First-principles data

| crystal | symmetry | method | remark | energy of mixing from Mn2B and Mn2C in the I4/mcm structure [meV/atom] |
|---|---|---|---|---|
| Mn₈BC₃ | #89 | HSE06 | doubtful: the cell and its end members may not have kept one structure | 635.6 |